When rhombohedral Sc2CoSnO6 (scandium cobalt tin oxide) (R3, #146) is calculated with HISS, the calculated widest gap in the density of states around EF is 5.216 eV, the calculated energy of the lowest unoccupied state relative to the highest occupied state is 5.216 eV and the largest atomic spin magnetic moment is 2.710 Bohr magnetons.